Simulation summary

At the rev-vdW-DF2 level, the reaction SiClOH* → OH* + SiCl* on Mo/Si-terminated tetragonal MoSi2(110) shows a transition-state O–Si bond length for the bond being broken of 2.42 Å, a TS imaginary mode frequency with a frozen slab (absolute value) of 60 cm⁻¹, a q$_{Bader}$(ads) at the TS of -0.77 e and an E$_{ZPE}$(TS) − E$_{ZPE}$(IS) of -0.02 eV.

According to rev-vdW-DF2, the fragmentation of surface-bound SiH$_{3}$OCH(CH$_{3}$)$_{2}$ into surface-bound CH$_{3}$CH(CH$_{3}$)O and SiH$_{3}$ on the Si-terminated (021) plane of C49-type TiSi$_{2}$ (a shortest, b longest) (remark: DFT didn't follow the whole path) has a transition-state O–Si bond length for the bond being broken of 1.80 Å, a TS imaginary mode frequency with a frozen slab (absolute value) of 230 cm⁻¹, a q$_{Bader}$(ads) at the TS of -0.40 e and an E$_{ZPE}$(TS) − E$_{ZPE}$(IS) of -0.08 eV.

According to rev-vdW-DF2, the reaction cyclo[C(CF3)CHC(CF3)OSiHO]* → SiHOC(CF3)(CHC(CF3)(O))* on Rh(111) has a transition-state O–Si bond length for the bond being broken of 2.50 Å, a TS imaginary mode frequency with a frozen slab (absolute value) of 51 cm⁻¹, a q$_{Bader}$(ads) at the TS of -0.06 e and an E$_{ZPE}$(TS) − E$_{ZPE}$(IS) of -0.05 eV.

According to rev-vdW-DF2, on Mo(321), the step SiH$_{3}$OC(CH$_{3}$)(CHC(CH$_{3}$)(O))(a) → acac(a) + SiH$_{3}$(a) (acac: acetylacetonate) (remark: it probably has a faster way to split) has a transition-state O–Si bond length for the bond being broken of 2.08 Å, a TS imaginary mode frequency with a frozen slab (absolute value) of 85 cm⁻¹, a q$_{Bader}$(ads) at the TS of -1.71 e and an E$_{ZPE}$(TS) − E$_{ZPE}$(IS) of -0.09 eV.

According to rev-vdW-DF2, the reaction SiCl2OC(CH3)(CHC(CH3)(O))* → acac* + SiCl2* on Si-terminated PtSi(011) (axes b < a < c) (acac: acetylacetonate) (remark: the barrier may be far too high, as the path may not begin at the reactant's lowest pose) has a transition-state O–Si bond length for the bond being broken of 2.63 Å, a TS imaginary mode frequency with a frozen slab (absolute value) of 38 cm⁻¹, a q$_{Bader}$(ads) at the TS of -0.84 e and an E$_{ZPE}$(TS) − E$_{ZPE}$(IS) of -0.07 eV.

According to rev-vdW-DF2, the fragmentation SiHOCH$_{3}$(a) → CH$_{3}$O(a) + SiH(a) on (210)-oriented HfSi with silicon termination (axis convention b < c < a) has a transition-state O–Si bond length for the bond being broken of 2.50 Å, a TS imaginary mode frequency with a frozen slab (absolute value) of 103 cm⁻¹, a q$_{Bader}$(ads) at the TS of -0.72 e and an E$_{ZPE}$(TS) − E$_{ZPE}$(IS) of -0.04 eV.

According to rev-vdW-DF2, the reaction SiO* → O* + Si* on Si-terminated MnP-type RhSi(011) (axes b < a < c) has a transition-state O–Si bond length for the bond being broken of 2.83 Å, a TS imaginary mode frequency with a frozen slab (absolute value) of 117 cm⁻¹, a q$_{Bader}$(ads) at the TS of -0.82 e and an E$_{ZPE}$(TS) − E$_{ZPE}$(IS) of -0.03 eV.